DFT results

ωB97M-V//ωB97X-D3(BJ) predicts that gaseous SbCl3(OMe2) (name: trichloro(dimethyl ether)antimony) has a weight of Cl-centered 3p orbitals in the vertical-ionization hole orbital of 48 %, a weight of Sb-centered 5p orbitals in the vertical-ionization hole orbital of 20 %, a weight of Sb-centered 5s orbitals in the vertical-ionization hole orbital of 19 %, a weight of O-centered 2p orbitals in the vertical-ionization hole orbital of 8 % and a r_rms of the orbital vacated on vertical ionisation of 2.3 Å.